DFT results

At the PBE level, ReMn3H2 (space group P-3m1) (no spin) shows a formation energy per atom of 0.00 eV per atom.

At the r2SCAN level, CrSeI (space group Pmmn) shows a formation energy per atom of -0.76 eV per atom.

At the HSE06 level, MnRhO3 (space group R3) shows a formation energy per atom of -1.34 eV per atom.

According to r2SCAN+rVV10, AgBiSe2 (space group P63mc) has a formation energy per atom of -0.32 eV per atom. When AgBiSe2 (P-3m1) is measured, the formation enthalpy is -94.1 kJ/mol (298 K, EMF).

At the r2SCAN level, V2NiH6 (space group Immm) shows a formation energy per atom of -0.15 eV per atom.

According to r2SCAN+U, LiVPO4 (space group Cmcm) has a formation energy per atom of -2.55 eV per atom.

According to r2SCAN+rVV10, CsLuZn3Se5 (space group R3m) has a formation energy per atom of -1.26 eV per atom.

According to r2SCAN, Rb2AgF4 (space group I4/mmm) has a formation energy per atom of -2.29 eV per atom.

At the PBE level, δ-Sb2Te shows a formation energy per atom of -0.07 eV per atom.

According to r2SCAN+U, Co3Hf2F15 (space group P2/m) has a formation energy per atom of -3.10 eV per atom.

According to r2SCAN+rVV10, ZrSnF6 (space group P2/c) has a formation energy per atom of -3.48 eV per atom.

According to r2SCAN+U, Lu2CoIrO6 (space group P2_1/c) has a formation energy per atom of -2.49 eV per atom.

At the PBE level, TiFeH6 (space group R-3) shows a formation energy per atom of 0.08 eV per atom.

At the r2SCAN+D4 level, calcite-type AlBO3 shows a formation energy per atom of -3.00 eV per atom.

At the r2SCAN level, LaAgGa (space group Imm2) shows a formation energy per atom of -0.56 eV per atom.

At the r2SCAN+U level, ZnMnFeO4 (space group C2/c) shows a formation energy per atom of -1.83 eV per atom.

At the r2SCAN level, Zn3FeTeSe3 (space group Pmm2) shows a formation energy per atom of -0.61 eV per atom.

According to r2SCAN+rVV10, Au3ScCl6 (space group R-3c) has a formation energy per atom of -1.14 eV per atom.

According to r2SCAN, CsRbIn2F6 (space group R3) has a formation energy per atom of -2.71 eV per atom.

According to r2SCAN+rVV10, CdMnIn4S8 (space group R3m) has a formation energy per atom of -0.84 eV per atom.

At the r2SCAN level, Mg3NF3 (space group Pm-3m) shows a formation energy per atom of -2.81 eV per atom.

According to HSEsol, Cs2Pd3Se4 (space group Fmmm) has a formation energy per atom of -0.93 eV per atom.

According to r2SCAN+U, Fe2V3O8 (space group Cmc2_1) has a formation energy per atom of -2.18 eV per atom.

At the PBE level, ZrI4 (space group P2/m) shows a formation energy per atom of -0.88 eV per atom. In experiments on ZrI4 (phase not stated), the formation enthalpy is -481.6 kJ/mol, or -0.9983 eV/atom (298 K).

According to r2SCAN, Mn5S6 (space group C2/m) has a formation energy per atom of -1.00 eV per atom.

According to HSE06, trirutile Ta2VO6 has a formation energy per atom of -2.90 eV per atom.

At the r2SCAN+rVV10 level, NbIBr3 (space group C2) shows a formation energy per atom of -0.92 eV per atom.

At the PBE level, Y2Ir2In (space group P4/mbm) shows a formation energy per atom of -0.67 eV per atom.

At the PBE level, MnNiRh3Ga3 (space group R-3m) shows a formation energy per atom of -0.51 eV per atom.

According to r2SCAN, CsMnVO4 (space group F-43m) has a formation energy per atom of -2.40 eV per atom.

According to PBE, RbFe2SbTe2 (space group Cmcm) has a formation energy per atom of -0.24 eV per atom.

According to r2SCAN, LaAuIn (space group P-62m) has a formation energy per atom of -0.87 eV per atom.